B3P2As [Pmm2] by DFT-r2SCAN -> length of lattice vector a 3.263 Å, unit cell dimension b 9.796 Å, c 4.616 Å
LaMnF5 [C2/c] by DFT-HSE06 (remark: not the ground state) -> length of lattice vector a 9.516 Å, unit cell dimension b 6.988 Å, c 8.060 Å